Computed values

PET-MAD-S 1.6 (machine-learned potential) predicts that Pt4Ge3Si3 [No. 187] has a ΔHf of -0.43 eV atom⁻¹.
LAK gives NiCu [No. 65] (remark: doubtful: it includes the strain energy of another functional's geometry) a ΔHf of 0.14 eV atom⁻¹.